LAK on r2SCAN geometries predicts that O-doped Ge (Fd-3m, 6.8×10²⁰ cm⁻³, 1.56 at.% substitutional O) (periodic array of neutral dopants, at the undoped r2SCAN lattice, site symmetry mm2, no spin-orbit coupling, conduction band edge taken at L) (remark: not checked against measurements; another form is close in energy, and other methods may prefer it) has a change in energy on doping of the lowest level arising from the conduction band edge splitting of -0.149 eV, a lowest-sublevel spectral weight of the split conduction band minimum (CBM) of 18 %, an E(2nd-lowest split CBM level, doped) − E_CBM(undoped) of 0.062 eV, a spectral weight of the second-lowest CBM-derived level of 34 %, an energy shift due to doping of the third-lowest-lying level of the split conduction band bottom of 0.158 eV and a spectral weight of the third-lowest level into which the conduction band edge splits of 31 %. DFT (r2SCAN) predicts that Be-substituted 4H-SiC (P63mc, 6.25% of Si atoms replaced, dopant density 3.0×10²¹ cm⁻³) (periodic array of neutral dopants, site beside 4 C (hexagonal), at the undoped r2SCAN lattice, site symmetry 3m, no spin-orbit coupling) (remark: not checked against measurements; another form is close in energy, and other methods may prefer it; its carriers are neither clearly free nor bound) has a shift due to doping of the lowest-lying minority-spin state of the split conduction band minimum (CBM) of 0.150 eV, a spectral wt. (lowest CB-edge sublevel, minority spin) of 65 %, an energy of the second-lowest minority-spin CBM-derived level relative to the undoped CBM of 0.493 eV, a spectral weight of the next-to-lowest minority-spin level formed by the splitting of the bottom of the conduction band of 24 %, an energy shift with doping of the third-lowest level split from the conduction band edge (minority spin) of 0.640 eV and a w3 of the split conduction band minimum (minority spin) of 9 %. TASK on r2SCAN geometries gives lead-doped β-Ga₂O₃ (C2/m) at a doping level of 6.3×10²⁰ cm⁻³ (1.67% of the gallium sites) (periodic array of neutral dopants, site beside 6 O, at the undoped r2SCAN lattice, site symmetry m, no spin-orbit coupling) (remark: not checked against measurements; another form is close in energy, and other methods may prefer it; the conduction band edge is ill-defined) a shift due to doping of the lowest-lying minority-spin state of the split conduction band minimum (CBM) of -1.048 eV, a spectral wt. (lowest CB-edge sublevel, minority spin) of 27 %, an energy of the second-lowest minority-spin CBM-derived level relative to the undoped CBM of 0.266 eV and a spectral weight of the next-to-lowest minority-spin level formed by the splitting of the bottom of the conduction band of 72 %. HSE06 on r2SCAN geometries gives cubic SrTiO₃ (Pm-3m) doped with Zr on 12.5% of the Ti sites (2.1×10²¹ cm⁻³) (periodic array of neutral dopants, at the undoped r2SCAN lattice, no spin-orbit coupling) (remark: not checked against measurements; forms that distort the whole host were lower) a change in energy on doping of the lowest level arising from the conduction band edge splitting of 0.064 eV, a lowest-sublevel spectral weight of the split conduction band minimum (CBM) of 76 %, an E(2nd-lowest split CBM level, doped) − E_CBM(undoped) of 0.455 eV and a spectral weight of the second-lowest CBM-derived level of 22 %. DFT (r2SCAN) gives diamond (Fd-3m) with Te on 1.56% of the C sites (2.8×10²¹ cm⁻³) (periodic array of neutral dopants, at the undoped r2SCAN lattice, site symmetry 3m, no spin-orbit coupling) (remark: not checked against measurements; another form is close in energy, and other methods may prefer it; the conduction band edge is ill-defined) a change in energy on doping of the lowest level arising from the conduction band edge splitting of -0.846 eV, a lowest-sublevel spectral weight of the split conduction band minimum (CBM) of 32 %, an E(2nd-lowest split CBM level, doped) − E_CBM(undoped) of -0.163 eV, a spectral weight of the second-lowest CBM-derived level of 47 %, an energy shift due to doping of the third-lowest-lying level of the split conduction band bottom of 0.203 eV and a spectral weight of the third-lowest level into which the conduction band edge splits of 14 %.